First-principles data

1. Re adatom on bare ZrN(100), unreacted with the surface: RPBE (remark: the same calculation in r2SCAN+rVV10 missed its lab check) energy released on adsorbing a free atom from vacuum (positive if exothermic) 3.41 eV
2. Co adatom on bare InP(110), including any reaction with the surface: HSE06+D3(BJ)//r2SCAN+rVV10 (remark: the same calculation in r2SCAN+rVV10 missed its lab check; an atom lies within the surface; it reacts with the surface, and a lower structure may well be missing) energy released on adsorbing a free atom from vacuum (positive if exothermic) 2.81 eV
3. a single Nb adatom on monolayer MoSe2, unreacted with the surface: PBEsol (remark: the same calculation in r2SCAN+rVV10 missed its lab check; the program warned about an electronic state) energy released on adsorbing a free atom from vacuum (positive if exothermic) 2.69 eV
4. a single In adatom on hydroxylated monoclinic HfO2(-111), with 2.3 terminal OH and 2.3 bridging OH per nm², unreacted with the surface: HSE06+D3(BJ)//r2SCAN+rVV10 (remark: the same calculation in r2SCAN+rVV10 missed its lab check) energy released on adsorbing a free atom from vacuum (positive if exothermic) 1.53 eV